DFT results

We ran LAK on trigonal Ga₂Al₄AsSb₅ [P3m1] and found that its calculated largest gap near EF is 0.843 eV and its calculated E_LUMO − E_HOMO is 0.843 eV. When tetragonal TiMo₇ [P4/mmm] is calculated with LDA, the mean density of states in a window of roughly ±0.4 eV centred on EF is 0.545 states/eV per atom. We ran SOGGA on monoclinic In₂Se [P2₁/m] and found that its calculated band gap is 0.00 eV. When trigonal CuZnOS [P3m1] is calculated with MACE-MPA-0 (machine-learned potential), the minimum optical phonon frequency ω_min at the Γ point (imaginary modes negative) is 71.60 cm-1. We ran SevenNet-l3i5+D3(BJ) (machine-learned potential) on InGa3Se4 [Cm] and found that its minimum optical phonon frequency ω_min at the Γ point (imaginary modes negative) is 16.37 cm-1. We ran r2SCAN on a bismuth dopant on a selenium site in tetragonal Cs₂SeF₂Cl₄ [I4/mmm] (1 out of 4) and found that its M_tot per cell is 1 μ_B and its maximum site-projected spin moment is 0.136 μ_B. When Cs2CaZn2Se3S [Cm] is calculated with HSE06, the polycrystalline shear modulus in the Voigt-Reuss-Hill approximation is 16.01 GPa, the E_VRH is 39.76 GPa, the ΔE_mix vs. C2/m Cs₂CaZn₂S₄ and C2/m Cs₂CaZn₂Se₄ is 8.399 meV/atom, the polycrystalline Poisson's ratio ν (Hill average) is 0.242, the longitudinal sound velocity vl (polycrystalline) is 3.262 km/s and the polycrystalline shear wave velocity is 1.904 km/s. We ran r2SCAN on a neutral nitrogen vacancy in hexagonal Zr₃InN₂ [P6₃/mmc] (36 atoms per supercell) and found that its average nearest-neighbor outward relaxation at the defect site is 0.066 Å and its maximum host-atom displacement is 0.080 Å.